* near-interface H interstitial in nitrided SiO$_{2}$/4H-SiC on the polar faces, 1.0 Å into the 4H-SiC from interface 1, the Si face, (0001), of 4H-SiC against nitrided SiO2, bonded to 1 C + 1 Si at charge +1, bonded to 2 Si at charge -1: HSE06 (remark: one site in one model; a metastable level; its depth differs with its charge; this method missed its lab check) 0/-1 trap level above the valence band edge of 4H-SiC 1.70 eV, 0/-1 defect level measured down from the conduction-band bottom of 4H-SiC 1.44 eV, (0/-1) charge transition level above the VBM of amorphous SiO$_{2}$ 4.25 eV, E$_{c}$ − E(0/-1), amorphous SiO$_{2}$ 3.22 eV